Computed values

Formula & Symmetry & Theory & Result \\
\hline
Mg3 Se1 Te2 & Cc, monoclinic & r²SCAN+rVV10 & calculated bandgap energy 2.94 eV \\
P5 Y6 & C2/m, monoclinic & r²SCAN+rVV10 & enthalpy of formation -1.72 eV/atom \\